Calculated properties

[r2SCAN+U+rVV10] Cs3KMn2Cl8 in P-3m1: atomic volume = 33.6 Å3/atom
[r²SCAN] Cd2GaSbO6 in R3: formation energy = -1.59 eV per atom
[r²SCAN] Zr4InSiC2 in P-6m2: number of electrons in occupied 3p states per Si atom = 2.8, barycentre of the filled part of the Si 3p band referenced to the Fermi energy = -2.61 eV, number of electrons in occupied 2p states per C atom = 3.3, barycentre of the filled part of the C 2p band referenced to the Fermi energy = -3.25 eV
[r²SCAN] Y2RhSbO7 in Imma: atomic volume = 12.2 Å3/atom
[HSE06] C10H10N4O6 in Fdd2: calculated E_g (direct) = 3.43 eV, calculated fundamental gap including spin–orbit effects = 3.39 eV
[r2SCAN+rVV10 shifted to the HSE06 gap] C30H18N6O4S12 in P-1: calculated onset energy in excess of the band gap E_g = 1.04 eV, optical absorption edge at 10 μm⁻¹ (direct transitions only) = 2.19 eV, coefficient of direct absorption for 589 nm light = 1.1 per μm, theoretical maximum power conversion efficiency of a 0.5 μm thick solar cell from direct absorption = 11.7 %
[r²SCAN] Hf3Zr2NbN6 in C2/m: plasma frequency ω_p = 5.73 eV, root-mean-square Fermi velocity = 7.29 ×10⁵ m/s, electrical resistivity times electron MFP = 11.6 ×10⁻¹⁶ Ω m², minimum plasma frequency = 5.01 eV, max. plasma freq. = 6.29 eV, ρλ product along the best axis = 10.0 ×10⁻¹⁶ Ω m²
[r²SCAN] La2AgAu in Pmc21: electronic DOS at the Fermi energy = 0.62 per eV per atom
[r²SCAN] Nb12RhSn3 in Pmmm: ε″ (interband, 3 eV) = 17, ε″ (interband, 5 eV) = 10
[r²SCAN] Sc2Pd2Ga3Ge in Cm: σ_abs/V for a small spherical nanoparticle in water at λ = 400–700 nm = 14 μm²/μm³, σ_abs/V for a small spherical nanoparticle in water at λ = 700–1350 nm = 4.9 μm²/μm³
[r2SCAN shifted to the HSE06 gap] Na4BiNp3S8 in R-3m: ordinary refractive index at 589 nm = 2.74, n_c(589 nm) = 2.52
[r2SCAN with spin–orbit coupling] IO2F in P212121: spin splitting of the valence band = 29 meV, α (VB spin splitting) = 0.23 eV Å, energy separation of the spin-split conduction bands = 110 meV, spin-splitting strength α in the conduction band = 0.67 eV Å
[r2SCAN+U] α-FeMoO4 in C2/m: n-type DOS effective mass = 7.4 m_0, effective DOS N_c (T = 300 K) = 5.1e+20 cm^-3, gap to the next-higher conduction band in the same spin channel = 0.00 eV, hole effective mass = 12 m_0, valence-band density-of-states effective mass = 6.4 m_0, valence band effective density of states N_v at 300 K = 4.1e+20 cm^-3
[r²SCAN] Mn2ZnGa2 in C2/m: electronic DOS at the Fermi energy = 0.44 per eV per atom
[r²SCAN] ZrPtIn2 in Cmcm: atomic volume = 20.4 Å3/atom
[r2SCAN+rVV10] C7H10N2O6 in P21: n-type DOS effective mass = 8.9 m_0, effective DOS N_c (T = 300 K) = 6.6e+20 cm^-3, energy offset of the second conduction band from the first = 0.00 eV, hole effective mass = 11 m_0, valence-band density-of-states effective mass = 9.1 m_0, valence band effective density of states N_v at 300 K = 6.9e+20 cm^-3
[r2SCAN+rVV10] CdIrCl6 in C2: cadmium electric field gradient (V_zz) = 3.46 ×10²¹ V/m², Cd-site field-gradient asymmetry parameter = 0.44
[r2SCAN+rVV10] BAsO3 in P-1: atomic volume = 12.3 Å3/atom
[HSE06] CrUI6 in C2/m: calculated band gap = 1.58 eV
[r2SCAN+U+rVV10] KCrBrCl2 in P4/mmm: maximum ρλ over the transport axes = 55.1 ×10⁻¹⁶ Ω m², spin polarization of the current = 100 %
[r²SCAN] Sc2Zn3Ga in Fmmm: calculated band gap = 0.00 eV
[r²SCAN] Rb2HgGeO4 in I-4: E above hull = 24 meV per atom, E_coh = 3.65 eV per atom, calculated density = 5.85 g/cm^3, ΔE_f with SOC = -1.498 eV per atom
[r²SCAN] Sc4W2Al3C3 in C2/c: mean Bader atomic volume of scandium = 10.6 Å³, mean Bader atomic volume of tungsten = 18.4 Å³, mean Bader atomic volume of aluminum = 22.2 Å³, mean Bader atomic volume of carbon = 13.1 Å³
[r2SCAN+rVV10 shifted to the HSE06 gap] RbKAuI in R3m: optical absorption edge at 1 μm⁻¹ (direct transitions only) = 3.43 eV, calculated onset energy in excess of the band gap E_g = 0.13 eV, optical absorption edge at 10 μm⁻¹ (direct transitions only) = 3.48 eV, coefficient of direct absorption for 589 nm light = 0.00 per μm, theoretical maximum power conversion efficiency of a 0.5 μm thick solar cell from direct absorption = 1.5 %
[r2SCAN+rVV10] RbKNpBr6 in P-31c: absolute local spin moment on Np including SOC = 2.82 Bohr magnetons, total spin moment (SOC included) = 2.88 μB per formula unit
[HSE06] Y8CTe3S3 in R-3m: calculated band gap = 0.00 eV
[r2SCAN shifted to the HSE06 gap] BaLa2O4 in Cmcm: n_∞ = 1.97, electronic contribution to the dielectric constant = 3.90, index of refraction at 589 nm = 2.01, birefringence in the long-wavelength limit = 0.051, Δn at 589 nm = 0.057, Abbe no. = 35
[HSE06] CrPaRuO6 in P-31c: largest absolute integrated magnetization in any Cr atomic sphere = 2.39 Bohr magnetons, largest absolute integrated magnetization in any Ru atomic sphere = 1.17 Bohr magnetons
[r2SCAN+rVV10 shifted to the HSE06 gap] Li2Ca2BiSb in P-6m2: n_∞ = 3.10, electronic contribution to the dielectric constant = 9.63, index of refraction at 589 nm = 3.83, birefringence in the long-wavelength limit = 0.238, Δn at 589 nm = 0.252, optical absorption edge at 1 μm⁻¹ (direct transitions only) = 1.59 eV
[r2SCAN+rVV10] C12H11CuIN3S2 in P-1: E above hull = 252 meV per atom, E_coh = 4.80 eV per atom, calculated density = 2.00 g/cm^3, ΔE_f with SOC = 0.012 eV per atom
[r²SCAN] VNiAs2 in Pnma: unscreened Drude plasma energy = 2.66 eV, lowest principal unscreened plasma frequency = 2.20 eV, energy of the lowest plasmon mode = 20.87 eV, solar absorptance of an opaque sample = 47 %, luminous transmittance T_lum for a 10 nm thin film = 22 %, width of the hyperbolic region = 0.00 eV
[r²SCAN] La6CoRh2Au in R3: electronic DOS at the Fermi energy = 0.86 per eV per atom